Calculated properties

Q: What does DFT (r2SCAN) give for Sr2Au3In4Bi (P-4m2)?
A: The interband ε2 (3 eV) is 12 and the interband ε2 (5 eV) is 4.8.

Q: What does DFT (r2SCAN) give for Sc5Mg2Ir2Au (P4/mbm)?
A: The interband ε2 (3 eV) is 11 and the interband ε2 (5 eV) is 8.3.

Task: estimate the DFT (r2SCAN) result for SrYS2 (R-3m).
Answer: interband ε2 (0.5 eV) 1.2, interband ε2 (0.75 eV) 1.8, interband ε2 (1 eV) 7.5, interband ε2 (1.25 eV) 3.2, interband ε2 (1.5 eV) 1.7 and interband ε2 (2 eV) 0.87

Task: estimate the DFT (r2SCAN) result for SrPt3Al9 (R32).
Answer: interband ε2 (3 eV) 21 and interband ε2 (5 eV) 7.2

Task: estimate the DFT (r2SCAN) result for TiRhPdGa (I-4m2).
Answer: interband ε2 (3 eV) 24 and interband ε2 (5 eV) 8.8

Q: What does DFT (r2SCAN) give for AgGa (Pmmn)?
A: The interband ε2 (3 eV) is 12 and the interband ε2 (5 eV) is 3.3.

Task: estimate the DFT (r2SCAN) result for Y2PdCu4Ga3 (P-4m2).
Answer: interband ε2 (3 eV) 7.0 and interband ε2 (5 eV) 7.6

Task: estimate the DFT (r2SCAN) result for RhCuGa6 (Cmmm).
Answer: interband ε2 (3 eV) 15 and interband ε2 (5 eV) 6.2

Task: estimate the DFT (r2SCAN) result for YHfRh (Imma).
Answer: interband ε2 (3 eV) 14 and interband ε2 (5 eV) 8.4

Q: What does DFT (r2SCAN) give for Y6GeSi2S3 (C2/m)?
A: The interband ε2 (0.5 eV) is 20, the interband ε2 (0.75 eV) is 14, the interband ε2 (1 eV) is 13, the interband ε2 (1.25 eV) is 14, the interband ε2 (1.5 eV) is 13 and the interband ε2 (2 eV) is 9.3.

Task: estimate the DFT (r2SCAN) result for La5Ir2AgIn2 (P4/mbm).
Answer: interband ε2 (3 eV) 13 and interband ε2 (5 eV) 6.8

Task: estimate the DFT (r2SCAN) result for Ba2Pd6InAs (R-3m).
Answer: interband ε2 (3 eV) 8.5 and interband ε2 (5 eV) 4.6

Q: What does DFT (r2SCAN) give for MgCu6Al8 (R-3)?
A: The interband ε2 (3 eV) is 29 and the interband ε2 (5 eV) is 4.6.

Task: estimate the r2SCAN+rVV10 result for AgOs2O2Br6 (Cm).
Answer: interband ε2 (0.5 eV) 4.7, interband ε2 (0.75 eV) 4.8, interband ε2 (1 eV) 3.6, interband ε2 (1.25 eV) 3.9, interband ε2 (1.5 eV) 3.1 and interband ε2 (2 eV) 3.0

Q: What does DFT (r2SCAN) give for Zr2Rh (I4/mmm)?
A: The interband ε2 (0.5 eV) is 78, the interband ε2 (0.75 eV) is 58, the interband ε2 (1 eV) is 30, the interband ε2 (1.25 eV) is 27, the interband ε2 (1.5 eV) is 30 and the interband ε2 (2 eV) is 29.

Task: estimate the DFT (r2SCAN) result for ZrNiSb (P-6m2).
Answer: interband ε2 (0.5 eV) 9.6, interband ε2 (0.75 eV) 18, interband ε2 (1 eV) 17, interband ε2 (1.25 eV) 22, interband ε2 (1.5 eV) 19 and interband ε2 (2 eV) 17

Q: What does DFT (r2SCAN) give for LaRh2Si (Cmcm)?
A: The interband ε2 (3 eV) is 14 and the interband ε2 (5 eV) is 7.2.

Q: What does DFT (r2SCAN) give for La2MgZn3Ge4 (P-4m2)?
A: The interband ε2 (3 eV) is 20 and the interband ε2 (5 eV) is 7.1.

Task: estimate the DFT (r2SCAN) result for LaCu2Ag (Cmcm).
Answer: interband ε2 (3 eV) 9.1 and interband ε2 (5 eV) 5.4

Q: What does DFT (r2SCAN) give for Zr3InCN (P-3m1)?
A: The interband ε2 (0.5 eV) is 57, the interband ε2 (0.75 eV) is 42, the interband ε2 (1 eV) is 33, the interband ε2 (1.25 eV) is 24, the interband ε2 (1.5 eV) is 27 and the interband ε2 (2 eV) is 21.

Task: estimate the DFT (r2SCAN) result for Mg8Pt2Au (C2/m).
Answer: interband ε2 (3 eV) 5.4 and interband ε2 (5 eV) 2.9

Task: estimate the DFT (r2SCAN) result for BaPt2ZnAl (I-4m2).
Answer: interband ε2 (3 eV) 10 and interband ε2 (5 eV) 4.7

Q: What does DFT (r2SCAN) give for CaMgAgSn2 (I-4m2)?
A: The interband ε2 (0.5 eV) is 9.7, the interband ε2 (0.75 eV) is 6.7, the interband ε2 (1 eV) is 8.1, the interband ε2 (1.25 eV) is 11, the interband ε2 (1.5 eV) is 19 and the interband ε2 (2 eV) is 18.

Task: estimate the DFT (r2SCAN) result for Sc2ZnIn2 (Amm2).
Answer: interband ε2 (3 eV) 13 and interband ε2 (5 eV) 9.3

Q: What does DFT (r2SCAN) give for Ba2RhPtGe (P4/nmm)?
A: The interband ε2 (0.5 eV) is 26, the interband ε2 (0.75 eV) is 23, the interband ε2 (1 eV) is 15, the interband ε2 (1.25 eV) is 17, the interband ε2 (1.5 eV) is 13 and the interband ε2 (2 eV) is 11.

Q: What does DFT (r2SCAN) give for Sc4ZnGeC2 (P-6m2)?
A: The interband ε2 (3 eV) is 8.0 and the interband ε2 (5 eV) is 5.7.

Q: What does DFT (r2SCAN) give for Ta6PtSn (Pm-3)?
A: The interband ε2 (0.5 eV) is 87, the interband ε2 (0.75 eV) is 39, the interband ε2 (1 eV) is 31, the interband ε2 (1.25 eV) is 36, the interband ε2 (1.5 eV) is 39 and the interband ε2 (2 eV) is 37.

Task: estimate the DFT (r2SCAN) result for Nb12PdGa3 (Pmmm).
Answer: interband ε2 (3 eV) 20 and interband ε2 (5 eV) 11

Task: estimate the DFT (r2SCAN) result for Pd5Au7 (C2/m).
Answer: interband ε2 (3 eV) 10 and interband ε2 (5 eV) 5.0

Task: estimate the DFT (r2SCAN) result for CoRuGaGe (F-43m).
Answer: interband ε2 (0.5 eV) 26, interband ε2 (0.75 eV) 23, interband ε2 (1 eV) 26, interband ε2 (1.25 eV) 32, interband ε2 (1.5 eV) 26 and interband ε2 (2 eV) 18

Q: What does DFT (r2SCAN) give for Ca2PdPt3Sn4 (P-4m2)?
A: The interband ε2 (3 eV) is 5.3 and the interband ε2 (5 eV) is 6.9.

Task: estimate the DFT (r2SCAN) result for Y3Ag2Al7 (R-3m).
Answer: interband ε2 (0.5 eV) 46, interband ε2 (0.75 eV) 24, interband ε2 (1 eV) 24, interband ε2 (1.25 eV) 26, interband ε2 (1.5 eV) 28 and interband ε2 (2 eV) 30